r²SCAN ΔSCF run on amorphous GaZnO_x (Ga/Zn = 1/2), metal atom (of those within 4 Å) whose 1s level changes most at interstitial H (charge +1) (remark: not checked against measurements; a learned potential made the glass; most sites include a lasting rearrangement of the glass) finished: 1-sigma scatter of the Ga 2p core-electron binding energy shift (ΔCEBE) across 5 sites where the atom concerned is gallium = 0.27 eV
r²SCAN ΔSCF run on low-density amorphous structure of InGaZnO4 at 5.53 grams per cubic centimetre, metal with a share of the trapped electrons at interstitial H (charge -1; with two electrons trapped on metals) (remark: not checked against measurements; a learned potential made the glass; some sites may ionize in a larger cell; most sites include a lasting rearrangement of the glass; most sites are probably less stable than at charge +1) finished: 1-sigma scatter of the Ga 2p core-electron binding energy shift (ΔCEBE) across 7 sites where the atom concerned is gallium = 0.38 eV
HSE06 ΔSCF on r²SCAN geometries run on amorphous Ga2O3, metal with a share of the trapped electrons at an O vacancy holding one H (charge -1; with two electrons trapped on metals) (remark: not checked against measurements; a learned potential made the glass; some sites include a lasting rearrangement of the glass; most sites are probably less stable than at charge +1) finished: 1-sigma scatter of the Ga 2p core-electron binding energy shift (ΔCEBE) across 22 sites where the atom concerned is gallium = 0.32 eV
HSE06 ΔSCF on r²SCAN geometries run on amorphous In-Ga-Zn oxide (In:Ga:Zn = 2:1:1), metal with a share of the trapped electrons at interstitial H (charge -1; with two electrons trapped on metals) (remark: not checked against measurements; a learned potential made the glass; some sites may ionize in a larger cell; some sites aren't minima in HSE06; most sites include a lasting rearrangement of the glass; most sites are probably less stable than at charge +1) finished: 1-sigma scatter of the Ga 2p core-electron binding energy shift (ΔCEBE) across 5 sites where the atom concerned is gallium = 0.29 eV
r²SCAN ΔSCF run on a-InGaZnO (In:Ga:Zn = 1:1:2), metal atom (of those within 4 Å) whose 1s level changes most at interstitial H (charge +1) (remark: not checked against measurements; a learned potential made the glass) finished: 1-sigma scatter of the Ga 2p core-electron binding energy shift (ΔCEBE) across 7 sites where the atom concerned is gallium = 0.16 eV
r²SCAN ΔSCF run on amorphous In-Ga oxide (In:Ga = 1:1), metal atom (of those within 4 Å) whose 1s level changes most at interstitial H (charge +1) (remark: not checked against measurements; a learned potential made the glass; some sites include a lasting rearrangement of the glass) finished: 1-sigma scatter of the Ga 2p core-electron binding energy shift (ΔCEBE) across 6 sites where the atom concerned is gallium = 0.29 eV, 1-sigma scatter of the In 3d core-electron binding energy shift (ΔCEBE) across 10 sites where the atom concerned is indium = 0.23 eV
HSE06 ΔSCF on r²SCAN geometries run on a-InGaZnO (In:Ga:Zn = 1:1:4), nearest metal to an H on metal at an O vacancy holding one H (charge -1; with two electrons trapped on metals) (remark: not checked against measurements; a learned potential made the glass; most sites may ionize in a larger cell; some sites include a lasting rearrangement of the glass; most sites are probably less stable than at charge +1) finished: 1-sigma scatter of the Ga 2p core-electron binding energy shift (ΔCEBE) across 4 sites where the atom concerned is gallium = 0.26 eV, 1-sigma scatter of the Zn 2p core-electron binding energy shift (ΔCEBE) across 8 sites where the atom concerned is zinc = 0.23 eV
r²SCAN ΔSCF run on a-InGaZnO (In:Ga:Zn = 1:4:1), nearest metal to an H on metal at an O vacancy holding one H (charge -1; with two electrons trapped on metals) (remark: not checked against measurements; a learned potential made the glass; some sites may ionize in a larger cell; some sites include a lasting rearrangement of the glass; most sites are probably less stable than at charge +1) finished: 1-sigma scatter of the Ga 2p core-electron binding energy shift (ΔCEBE) across 6 sites where the atom concerned is gallium = 0.31 eV
r²SCAN ΔSCF run on amorphous In-Ga-Zn oxide (In:Ga:Zn = 3:1:2), metal atom (of those within 4 Å) whose 1s level changes most at interstitial H (charge +1) (remark: not checked against measurements; a learned potential made the glass; some sites aren't minima in HSE06; some sites include a lasting rearrangement of the glass) finished: 1-sigma scatter of the Ga 2p core-electron binding energy shift (ΔCEBE) across 6 sites where the atom concerned is gallium = 0.37 eV, 1-sigma scatter of the In 3d core-electron binding energy shift (ΔCEBE) across 10 sites where the atom concerned is indium = 0.22 eV
HSE06 ΔSCF on r²SCAN geometries run on amorphous GaZnO_x (Ga/Zn = 1/1), metal atom (of those within 4 Å) whose 1s level changes most at interstitial H (charge +1) (remark: not checked against measurements; a learned potential made the glass; some sites include a lasting rearrangement of the glass) finished: 1-sigma scatter of the Ga 2p core-electron binding energy shift (ΔCEBE) across 5 sites where the atom concerned is gallium = 0.27 eV
HSE06 ΔSCF on r²SCAN geometries run on amorphous In-Ga-Zn oxide (In:Ga:Zn = 2:3:1), metal with a share of the trapped electrons at an O vacancy holding one H (charge -1; with two electrons trapped on metals) (remark: not checked against measurements; a learned potential made the glass; most sites may ionize in a larger cell; most sites are probably less stable than at charge +1) finished: 1-sigma scatter of the Ga 2p core-electron binding energy shift (ΔCEBE) across 5 sites where the atom concerned is gallium = 0.24 eV
r²SCAN ΔSCF run on amorphous InGaO_x (In/Ga = 1/5), nearest metal to an H on metal at an O vacancy holding one H (charge +1) (remark: not checked against measurements; a learned potential made the glass; some sites include a lasting rearrangement of the glass) finished: 1-sigma scatter of the Ga 2p core-electron binding energy shift (ΔCEBE) across 6 sites where the atom concerned is gallium = 0.29 eV
LAK ΔSCF on r²SCAN geometries run on amorphous InGaO_x (In/Ga = 3/1), metal with a share of the trapped electrons at interstitial H (charge -1; with two electrons trapped on metals) (remark: not checked against measurements; a learned potential made the glass; some sites may ionize in a larger cell; some sites include a lasting rearrangement of the glass; most sites are probably less stable than at charge +1) finished: 1-sigma scatter of the Ga 2p core-electron binding energy shift (ΔCEBE) across 4 sites where the atom concerned is gallium = 0.24 eV
r²SCAN ΔSCF run on amorphous GaZnO_x (Ga/Zn = 5/1), metal with a share of the trapped electrons at interstitial H (charge -1; with two electrons trapped on metals) (remark: not checked against measurements; a learned potential made the glass; some sites may ionize in a larger cell; some sites include a lasting rearrangement of the glass; most sites are probably less stable than at charge +1) finished: 1-sigma scatter of the Ga 2p core-electron binding energy shift (ΔCEBE) across 12 sites where the atom concerned is gallium = 0.32 eV
LAK ΔSCF on r²SCAN geometries run on a-InGaZnO (In:Ga:Zn = 1:3:6), nearest metal to an H on metal at interstitial H (charge -1) (remark: not checked against measurements; a learned potential made the glass; some sites include a lasting rearrangement of the glass; most sites probably have a lower form) finished: 1-sigma scatter of the Ga 2p core-electron binding energy shift (ΔCEBE) across 7 sites where the atom concerned is gallium = 0.24 eV, 1-sigma scatter of the Zn 2p core-electron binding energy shift (ΔCEBE) across 9 sites where the atom concerned is zinc = 0.30 eV
HSE06 ΔSCF on r²SCAN geometries run on a-InGaZnO (In:Ga:Zn = 1:2:1), nearest metal to an H on metal at an O vacancy holding one H (charge +1) (remark: not checked against measurements; a learned potential made the glass; some sites include a lasting rearrangement of the glass) finished: 1-sigma scatter of the Ga 2p core-electron binding energy shift (ΔCEBE) across 8 sites where the atom concerned is gallium = 0.18 eV